With r2SCAN+rVV10, we obtain for a neutral Va_N center (site 4 of 4) in VHf5C2N4 [P3m1] (48-atom cell) a density of states within about 0.4 eV of the Fermi level of 0.293 states/eV per atom.
Calculations on Ga4Ag8Mg4OF27 [Pm] with PBE0 yield a calculated gap between filled and empty levels of 2.169 eV and a largest spin moment on one atom of 0.431 μB.
With HSE, we obtain for Pt5W [R32] a density of states within about 0.4 eV of the Fermi level of 0.630 states/eV per atom.
Calculations on PtSSe [P-3m1] with rVV10 yield a calculated band gap of 0.00 eV.
With GGA-PBEsol, we obtain for a Sn_Te center in 2H-WTe2 (1 in 16) (remark: doubtful: it includes the strain energy of another functional's geometry) a substitution energy of 2.20 eV.
With HSE, we obtain for N substituting for O (site 5 of 5) in Cs2Bi2O5 [P1] (20% N) (remark: doubtful: the result may have an error that comes from the set-up or the analysis) a calculated widest gap near the Fermi level of 0.947 eV.
Calculations on a neutral Zr interstitial in Na2ZrF6 [P-31m] (27-atom cell) with r²SCAN (remark: doubtful) yield a largest spin moment on one atom of 0.576 μB.
Calculations on a Fe_Al center (next to 4 P) in Al2In3NP4 [Cm] (1 in 6) with B1WC (remark: doubtful: the moment doesn't fit the electron count, so bands are partly filled on this k-mesh) yield a calculated gap between filled and empty levels of 0.000 eV, a net spin moment of the cell of 4.498 μB and a largest spin moment on one atom of 3.586 μB.
Calculations on a neutral S_i center in Zn2Rb2OS2 [C2/m] (28-atom cell) with HSE (remark: doubtful: the result may have an error that comes from the set-up or the analysis) yield a largest shift of a host atom of 1.345 Å.
Calculations on a Co_Ni center in In14Ni3Pd3 [R3m] (1 in 6) with r2SCAN+rVV10 yield a substitution energy of 0.82 eV.
With GGA-PBEsol, we obtain for a (110) slab of HfInAgS3 [Cmcm] (7.0 Å film) an ionization potential of 4.95 eV.
With mBEEF, we obtain for Zr3Y5N8 [R-3m] a density of states within about 0.4 eV of the Fermi level of 0.208 states/eV per atom.
Calculations on a neutral V_N center (site 2 of 2) in Ga3Sc2YN6 [C2/m] (36-atom cell, from the pure elements) with DFT-LDA (remark: doubtful: it includes the strain energy of another functional's geometry) yield a defect formation energy of 3.65 eV.
Calculations on a Fe_Mo center (next to 7 Mo, 6 Nb and 1 V) in Mo3VNb [C2/c] (1 in 18) with PET-OMat-S (machine-learned potential) yield a substitution energy of 0.72 eV.
With r²SCAN, we obtain for an In_Al center (2-fold site) in Al5Fe [I4/mcm] (1 in 40) a lattice constant a of 6.252 Å, a lattice constant c of 9.589 Å, a mean distance from the doped site to its 2 nearest neighbours of 2.518 Å and a change in volume per atom of 1.166 %.
With HLE17, we obtain for Al5CoNi [P4/mmm] a density of states within about 0.4 eV of the Fermi level of 0.294 states/eV per atom.
Calculations on In2Ca2Sr2N [I41/amd] with HSE (remark: doubtful: it includes the strain energy of another functional's geometry) yield an energy of formation of -0.59 eV per atom.
Calculations on a (110) slab of CuNiCoTi [P4mm] (8.4 Å film) with mBEEF yield a density of states within about 0.2 eV of the Fermi level of 0.575 states/eV per atom, a spin polarisation near the Fermi level of -28.34 % and a largest spin moment on one atom of 1.295 μB.
Calculations on a (001) film of ZrGe3 (about 10 Å thick, with Hf for the outermost Zr) with DFT-LDA (remark: doubtful) yield a density of states within about 0.2 eV of the Fermi level of 0.429 states/eV per atom.
With GGA-PBEsol, we obtain for a (001) slab of SrGeSe3 [C2/m] (14.1 Å film) an ionization potential of 5.01 eV.
Calculations on a vanadium-on-hafnium substitution (site 2 of 3) in ZrHf3S5Se3 [P3m1] (1 in 9) with r2SCAN+D3(BJ) yield a lattice constant a of 3.657 Å, a lattice constant c of 23.86 Å, a mean distance from the doped site to its 6 nearest neighbours of 2.451 Å and a change in volume per atom of -1.849 %.
Calculations on a Pb_Al center (site 1 of 2) in D022 Al3Ta [I4/mmm] (1 in 27) with optB88-vdW (remark: doubtful: it includes the strain energy of another functional's geometry) yield a substitution energy of 2.81 eV.
Calculations on a (100) slab of Cu8Ge [I4/mmm] (15.3 Å film) with r²SCAN yield a density of states within about 0.2 eV of the Fermi level of 0.269 states/eV per atom.
With HSE12, we obtain for a (001) slab of Zn2Au5 [C2/c] (3.7 Å film) a density of states within about 0.2 eV of the Fermi level of 0.203 states/eV per atom.
Calculations on SnCuBa [P4/nmm] with r²SCAN yield a volume of 28.9 Å³ per atom.
With r²SCAN, we obtain for a Se_O center in PtCs3O4 [I4/mmm] (1 in 16) a substitution energy of 1.62 eV.
With r²SCAN, we obtain for an Y_Sc center in Ni4PdSc [F-43m] (1 in 4) a substitution energy of 0.38 eV.
Calculations on a (11-20) slab of IrO3 [R-3c] (9.6 Å film) with r²SCAN yield a density of states within about 0.2 eV of the Fermi level of 0.512 states/eV per atom.
With r2SCAN+rVV10+SOC, we obtain for a (10-10) slab of Mo2Ti [P-3m1] (7.6 Å film) (remark: doubtful: it includes the strain energy of another functional's geometry) a surface energy of 3.20 J/m².
Calculations on a Hf_Zr center (next to 4 Au, 4 In and 4 Zr) in InAu2Zr3 [P4/mmm] (1 in 12) with HSE03 yield a density of states within about 0.4 eV of the Fermi level of 0.773 states/eV per atom.
Calculations on InRuO4 [P2/c] with MACE-MPA-0 (machine-learned potential) (remark: not the ground state; without LO-TO splitting) yield a top optical phonon of 632 cm⁻¹.
Calculations on a neutral Cu-on-Al antisite in Pt2Cu2Al [R-3m] (35-atom cell, from the pure elements) with MS-B86bl (remark: doubtful: it includes the strain energy of another functional's geometry) yield a defect formation energy of -0.13 eV.